A V_P-Se_P pair in InP (indium monophosphide) was studied in r²SCAN, where its binding energy (positive if they attract) (Se_P(+1) + v_P(+1) → Se_P–v_P(+2)) equals -0.07 eV. Nb_i in Wadsley–Roth Nb9O21(PO4) (I-4, tetragonal) was studied in r²SCAN with HSE06 band edges (remark: further charges may be stable; By its imaginary polar vibration the perfect crystal would distort at 0 K, and these numbers are for the undistorted form), where its transition level above valence band (+5/+4) equals 2.98 eV and its transition level below conduction band (+5/+4) equals 0.70 eV. a (100)-oriented Al8Ge surface (I4/mmm, tetragonal) (outermost layer half a plane of Al2Ge, subsurface 3 Al) was studied in r²SCAN, where its outer atoms move out from slab middle (Al) equals -0.21 Å and its outer atoms move out from slab middle (Ge) equals -0.16 Å. Sm on Ga's site in wurtzite GaP (P63mc) (in the growth that favours it most) was studied in r²SCAN with HSE06 band edges, where its formation energy with Fermi level at valence band top (charge 0) equals 2.59 eV, its formation energy with Fermi level at valence band top (charge -1) equals 5.14 eV and its formation energy with Fermi level at valence band top (charge -2) equals 7.83 eV.